First-principles data

Compound  Space group  Theory  Remark  Formation energy [eV per atom]
InGaNSb  P3m1  LDA  doubtful: it includes the strain energy of another functional's geometry  -0.04